Simulation summary

We ran HSE06-D3(BJ)//r²SCAN+rVV10 on the reaction C(CH3)3* → H* + CH2C(CH3)2(g) (β-hydride elimination; the group's β H atom goes to a surface As atom that is two bonds from its site) at the two atoms of one dimer (As-C(CH3)3 and bare As) on otherwise clean AlAs(001)-c(4×4)β (the dimer is the middle one of its block, 1.28 nm² cell) (remark: not checked against measurements) and found that its reaction energy including product desorption is 1.43 eV, its ΔE_rxn (adsorbed products, before desorption) is 0.97 eV and its E_des of the gaseous product is 0.46 eV. When substitutional P on the C site at the C-core 30° Shockley partial in the basal plane of hexagonal SiC (P63mc) (4H polytype, Burgers vector 1/3⟨1-100⟩, line along ⟨11-20⟩, glide plane (0001), core structure: glide set, with its core atoms paired along the line, one defect per 12.3 Å of line) is calculated with r2SCAN, the nearest-neighbor distance of P at the dislocation core, charge state +1 is 1.87 angstrom, the Löwdin charge on P at the dislocation core in charge state +1 is 0.27 e, the distance from the dislocation core center to the most stable site, q = +1 is 0.5 angstrom and the Voronoi excess volume, before segregation, of its most favourable core site at charge +1 is -3.6 %. When an O atom (bonded to C; O-C 1.14 Å; one of 2 alike) of intact adsorbed Cr(CO)6 on (-111)-oriented monoclinic HfO2 after surface hydroxylation (2.3 × 10¹⁴ terminal and 2.3 × 10¹⁴ bridging OH groups/cm²) (0.76 nm⁻² coverage) is calculated with HSE06 ΔSCF on r²SCAN+rVV10 geometries (remark: its lab check passed, but had no case like this; a bond of the surface opens; less sure, as electrons probably drifted into a level that the hole pulls down), the EB(O 1s) (adsorbate-free surface E_vac = 0, calibrated to one experimental line) is 538.53 eV and the O 1s CLS relative to the substrate component is 3.34 eV. When Tc on Zr's site in monoclinic ZrO2 (P21/c) (net spin 1 μB at charge -2 and 2 μB at charge -3) is calculated with HISS (remark: the spin is unsure; a lower electronic state was found; one charge is never the lowest (negative U); such values missed their lab check), the vertical excitation energy from the defect level to the CBM, initial charge state -3 is 2.27 eV. When SiH3CH3 at Si-terminated MoSi2(112) (tetragonal polymorph) precovered by 2.4 (CH3)3CN per nm² (supercell area of 1.65 nm²) is calculated with RPBE//rev-vdW-DF2 (remark: the same calculation in rev-vdW-DF2 missed its lab check on clean surfaces), the surface binding energy of the adsorbate, Eb (negative if bound) is 0.20 eV. We ran harmonic transition-state theory on optB88-vdW//rev-vdW-DF2 on the reaction SiI* → I* + Si* on Co/Si-terminated CoSi2(110) (remark: the same calculation in rev-vdW-DF2 missed its lab check on barriers) and found that its log₁₀ of the forward rate constant kf (s⁻¹) at 200 °C is 9.0, its log₁₀ of the forward rate constant kf (s⁻¹) at 300 °C is 9.7, its log₁₀ of the forward rate constant kf (s⁻¹) at 400 °C is 10.1 and its log10 of the reverse rate coefficient in s⁻¹ per surface site at 300 °C, for unit coverages of the reacting species is 9.6. When the band of the Si-O stretch of O bonded to Hf and Si (mixed with the C-C stretch of CH3 bonded to C; the higher in wavenumber of 2 such; one mode per cell) at the reacting site before the step (O)2Hf(NEtMe)2* + H2O → (O)2Hf(NEtMe)(OH)* + HNEtMe (earlier: Hf(NEtMe)4 binds at O-H and loses NEtMe as HNEtMe, then the grafted group loses NEtMe as HNEtMe to another O-H) on amorphous SiO2 surface model (OH coverage = 4.1 nm⁻²) (1.5 nm² surface cell) is calculated with PBEsol (remark: one small patch, and a learned potential made the glass), the average interatomic distance in the bonds that stretch is 1.610 angstrom. We ran RPBE on r²SCAN geometries on vanadium diffusion by exchange with a vacancy in hexagonal AlTi2C (P63/mmc) (V substituting for Al together with an Al vacancy as the initial state, whose lowest-energy solute-vacancy complex places V on an Ti site) (remark: the same calculation in r2SCAN missed its lab check; an upper bound) and found that its activation energy of diffusion at a fixed vacancy concentration is 0.81 eV.